DFT results

compound & symmetry & case & method & remark & result \\
\hline
orthorhombic iron disulfide & - & $\mathrm{Cl_{S}}$ center, 1 in 16 & PBE & - & net spin moment of the cell 0.990 μB; largest spin moment on one atom 0.305 μB \\
CsKHCl & P4mm & neutral H vacancy, 32-atom cell & r2SCAN & - & net spin moment of the cell 0.995 μB; largest spin moment on one atom 0.018 μB \\
monoclinic Cd$_{5}$S$_{3}$Se$_{2}$ & Cm & $\mathrm{V_{Cd}}^{0}$ center (site 1 of 5), 30-atom cell & r2SCAN & doubtful: the moment doesn't fit the electron count, so bands are partly filled on this k-mesh & net spin moment of the cell 1.46 μB; largest spin moment on one atom 0.199 μB \\
tungsten disulfide (WS$_{2}$) & - & vanadium substituting for tungsten in a sheet, 14.3% V & LDA & doubtful & net spin moment of the cell 0.333 μB; largest spin moment on one atom 0.121 μB \\
rhombohedral Zn$_{3}$InGaO$_{6}$ & R3m & $\mathrm{V_{Zn}}^{0}$ center (site 2 of 3), 33-atom cell & vdW-DF-C09 & doubtful: the moment doesn't fit the electron count, so bands are partly filled on this k-mesh & net spin moment of the cell 1.863 μB; largest spin moment on one atom 0.340 μB \\
orthorhombic TiHf$_{2}$O$_{6}$ & C222 & $\mathrm{Ag_{Hf}}$ center, 12.5% Ag & PW91+U & - & net spin moment of the cell 0.996 μB; largest spin moment on one atom 0.166 μB \\
CdHfO3 & R3c & neutral Cd vacancy, 70-atom cell & AM05 & doubtful: the moment doesn't fit the electron count, so bands are partly filled on this k-mesh & net spin moment of the cell 0.749 μB; largest spin moment on one atom 0.029 μB \\
tetragonal lithium calcium silicate (Li$_{2}$CaSiO$_{4}$) & I$\bar{4}$2m & $\mathrm{V_{Ca}}^{0}$ center, 32-atom cell & r2SCAN & - & net spin moment of the cell 2 μB; largest spin moment on one atom 0.279 μB \\
hexagonal Ga$_{2}$SeS & P$\bar{6}$m2 & $\mathrm{As_{Se}}$ center, 1 in 8 & LDA & doubtful & net spin moment of the cell 0.001 μB; largest spin moment on one atom 0.000 μB \\
alpha-Al2O3 & R-3c & Ti substituting for Al, 1 in 16 & PBE+U & - & net spin moment of the cell 1 μB; largest spin moment on one atom 0.777 μB \\
monoclinic Ge$_{3}$Si$_{3}$N$_{8}$ & Pm & $\mathrm{C_{N}}$ center (site 7 of 8), 1 in 16 & PBE+D3(BJ) & - & net spin moment of the cell 0.999 μB; largest spin moment on one atom 0.357 μB \\
Cs2Mg2Br3I3 & P-6m2 & neutral Cs vacancy (site 2 of 2), 30-atom cell & PW91 & doubtful: the moment doesn't fit the electron count, so bands are partly filled on this k-mesh & net spin moment of the cell 0.580 μB; largest spin moment on one atom 0.035 μB \\
orthorhombic Sn$_{3}$GeO$_{8}$ & Immm & $\mathrm{V_{Sn}}^{0}$ center (site 2 of 2), 24-atom cell & PBE+D3 & - & net spin moment of the cell 4 μB; largest spin moment on one atom 0.592 μB \\
defect chalcopyrite cadmium thioaluminate & - & $\mathrm{In_{Cd}}$ center, 1 in 5 & r2SCAN & - & net spin moment of the cell 1 μB; largest spin moment on one atom 0.288 μB \\
galena (lead sulfide) & - & $\mathrm{In_{Pb}}$ center, 12.5% In & LDA & doubtful & net spin moment of the cell 0.445 μB; largest spin moment on one atom 0.115 μB \\
HfTi3O8 & Immm & neutral Ti vacancy (site 2 of 2), 36-atom cell & HSE06 & doubtful & net spin moment of the cell 4 μB \\
zinc-blende GeC & F-43m & P substituting for C, 25% P & rSCAN & doubtful & net spin moment of the cell 0.453 μB; largest spin moment on one atom 0.027 μB \\
trigonal Ga$_{3}$AlAs$_{4}$ & P3m1 & $\mathrm{V_{As}}^{0}$ center (site 4 of 4), 32-atom cell & PBEsol & doubtful & net spin moment of the cell 0.206 μB; largest spin moment on one atom 0.017 μB \\
tetragonal MgZnTe$_{2}$ & P$\bar{4}$m2 & $\mathrm{Au_{Zn}}$ center, 1 in 8 & AM05 & doubtful & net spin moment of the cell 0.000 μB; largest spin moment on one atom 0.000 μB \\
rhombohedral In$_{2}$Ga$_{2}$PAs$_{3}$ & R3m & $\mathrm{V_{As}}^{0}$ center (next to 4 Ga), 32-atom cell & PBEsol+D3(BJ) & doubtful & net spin moment of the cell 0.001 μB; largest spin moment on one atom 0.000 μB \\
Sc5GaN6 & P-3m1 & neutral Sc vacancy (site 3 of 3), 48-atom cell & PBEsol & doubtful & net spin moment of the cell 0.938 μB \\
tetragonal In$_{3}$GaP$_{4}$ & P$\bar{4}$m2 & $\mathrm{V_{Ga}}^{0}$ center, under +1.6% of biaxial strain in the (001) plane (on the ordered crystal's own axes), 32-atom cell & PBE & doubtful & net spin moment of the cell 0.176 μB; largest spin moment on one atom 0.017 μB \\
rhombohedral BaTiO3 & R3m & N substituting for O, 4.76% N & PBEsol & - & net spin moment of the cell 1 μB; largest spin moment on one atom 0.525 μB \\
cubic BAl$_{3}$N$_{4}$ & P$\bar{4}$3m & $\mathrm{Hg_{B}}$ center, 1 in 4 & BLYP & doubtful: the moment doesn't fit the electron count, so bands are partly filled on this k-mesh & net spin moment of the cell 0.649 μB; largest spin moment on one atom 0.072 μB \\